DFT results

We ran HSE06 on Hf2TaAg [Ama2] (remark: doubtful: it includes the strain energy of another functional's geometry) and found that its alloy formation enthalpy from the Pm-3n parent compounds Ta3Ag and Hf3Ag is -9.583 meV atom⁻¹.